Computed values

isolated Pb atom on substrate-free 1T-HfS2 single layer with a cross-layer S vacancy pair on nearest-neighbour top and bottom sites, where the adatom comes to rest
functional: r2SCAN+rVV10
remark: the spin state depends on the k-mesh
Hirshfeld moment of Pb: 0.03 μB
net spin moment: 0.0 μB